compound; system; theory; remark; result
additional N atom in a-TiSi; averaged over cells, excluding ZPE; RPBE on rescaled r2SCAN geometries; "not checked against measurements; for H in metallic glasses such barriers are mostly above the measured ones; a learned potential made the glass"; activation energy of permeation (per atom, from N2 gas) 0.54 eV
an extra O atom in amorphous W2N; in one cell, at the highest saddle of the easiest endless path, with nearby atoms W 1.96, W 2.03, W 2.05 Å away, without zero-point energy; RPBE on rescaled r2SCAN geometries; "not checked against measurements; a cell of the glass isn't fully settled; one hop may have a higher saddle; for H in metallic glasses such barriers are mostly above the measured ones; a learned potential made the glass"; "activation energy of permeation (per atom, from triplet O2 gas) -0.37 eV; activation energy of diffusion 1.96 eV"
an extra O atom in amorphous Ta50N32O18; in one cell, at the highest saddle of the easiest endless path, with nearby atoms Ta 1.94, Ta 2.01, Ta 2.10 Å away, without zero-point energy; r²SCAN; "not checked against measurements; exchange with the host's own atoms wasn't searched, and may be easier; for H in metallic glasses such barriers are mostly above the measured ones; a learned potential made the glass"; "activation energy of permeation (per atom, from triplet O2 gas) -1.46 eV; activation energy of diffusion 2.55 eV"
additional H atom in a-Ru50Ta50; ZPE-uncorrected, 1.79, 1.81 and 1.82 Å from nearby tantalum atoms, at the highest TS of one cell's lowest-barrier percolating path; RPBE on rescaled r2SCAN geometries; "the same calculation in r2SCAN missed its lab check on diffusion barriers; for H in metallic glasses such barriers are mostly above the measured ones; a learned potential made the glass"; "activation energy of permeation (per atom, from H2 gas) 0.34 eV; activation energy of diffusion 0.40 eV"
an extra H atom in amorphous Ta50N32O18; in one cell, at the highest saddle of the easiest endless path, with nearby atoms Ta 1.83, Ta 1.84, Ta 1.89, O 2.10 Å away, without zero-point energy; RPBE on rescaled r2SCAN geometries; "not checked against measurements; for H in metallic glasses such barriers are mostly above the measured ones; a learned potential made the glass"; "activation energy of permeation (per atom, from H2 gas) 0.85 eV; activation energy of diffusion 1.05 eV"
additional H atom in a-TiN; in one cell, at the highest saddle of the easiest endless path, with nearby atoms N 1.31, N 1.37, Ti 2.07, Ti 2.13, Ti 2.36, Ti 2.54, Ti 2.58 Å away, without zero-point energy; RPBE on rescaled r2SCAN geometries; "not checked against measurements; for H in metallic glasses such barriers are mostly above the measured ones; a learned potential made the glass"; "activation energy of permeation (per atom, from H2 gas) 1.43 eV; activation energy of diffusion 1.98 eV"
an extra H atom in amorphous Cu50Zr50; in one cell, at the highest saddle of the easiest endless path, with nearby atoms Zr 1.91, Zr 1.92, Zr 1.92 Å away, without zero-point energy; PBEsol on rescaled r2SCAN geometries; "the same calculation in r2SCAN missed its lab check on diffusion barriers; for H in metallic glasses such barriers are mostly above the measured ones; a learned potential made the glass"; "activation energy of permeation (per atom, from H2 gas) -0.42 eV; activation energy of diffusion 0.64 eV"
an extra F atom in amorphous Ti35Si22N43; mean over cells, without zero-point energy; r²SCAN; "not checked against measurements; for H in metallic glasses such barriers are mostly above the measured ones; a learned potential made the glass"; activation energy of permeation (per atom, from F2 gas) -1.86 eV
additional O atom in a-WSi2; in one cell, at the highest saddle of the easiest endless path, with nearby atoms Si 1.76, Si 1.92, W 2.42, W 2.47, W 2.66 Å away, without zero-point energy; r²SCAN; "not checked against measurements; for H in metallic glasses such barriers are mostly above the measured ones; a learned potential made the glass"; "activation energy of permeation (per atom, from triplet O2 gas) -0.33 eV; activation energy of diffusion 3.06 eV"
additional Cl atom in a-Ti35Si22N43; in one cell, at the highest saddle of the easiest endless path, with nearby atoms Si 2.52, Ti 2.54, N 2.60, Si 2.61, Ti 2.61, Ti 2.62, N 2.64, N 2.81, N 2.87, Ti 3.02 Å away, without zero-point energy; RPBE on rescaled r2SCAN geometries; "not checked against measurements; the chain of hops may not join up in DFT; for H in metallic glasses such barriers are mostly above the measured ones; a learned potential made the glass"; activation energy of permeation (per atom, from Cl2 gas) 2.19 eV
additional B atom in a-Ta2N; averaged over cells, excluding ZPE; RPBE on rescaled r2SCAN geometries; "not checked against measurements; an unconverged hop may be higher; for H in metallic glasses such barriers are mostly above the measured ones; a learned potential made the glass"; "activation energy of permeation (per atom, from α-rhombohedral B) 1.58 eV; activation energy of diffusion 2.95 eV"
an extra H atom in amorphous Ti60Ni40; in one cell, at the highest saddle of the easiest endless path, with nearby atoms Ni 1.62, Ti 1.91, Ti 1.95, Ti 2.05 Å away, without zero-point energy; RPBE on rescaled r2SCAN geometries; "the same calculation in r2SCAN missed its lab check on diffusion barriers; for H in metallic glasses such barriers are mostly above the measured ones; a learned potential made the glass"; "activation energy of permeation (per atom, from H2 gas) -0.06 eV; activation energy of diffusion 0.55 eV"